Formula & System & Functional & Remark & Binding energy to a neighbouring Cu vacancy (positive if they attract) [eV] \\
\hline
Na at an Cu site in a-Cu$_{50}$Zr$_{50}$ & site-averaged & RPBE on r²SCAN geometries & not checked against measurements; a learned potential made the glass; some hops differ from the host atom's; only 1 site gave a value; sites were chosen for an easy hop of the host's atom & 0.11 \\
Y at an Cu site in a-Cu$_{50}$Zr$_{50}$ & site-averaged & r²SCAN & not checked against measurements; a learned potential made the glass; some hops differ from the host atom's; only 1 site gave a value; sites were chosen for an easy hop of the host's atom & -0.15 \\